{"formula": "BeBH4", "sg": "C2/m", "xc": "DFT (r2SCAN)", "weight fraction released as H2 in the first step [%]": 4.93}
{"formula": "IrCu2O4", "sg": "P4_122", "xc": "DFT (r2SCAN)", "ΔEf [eV atom⁻¹]": -0.71}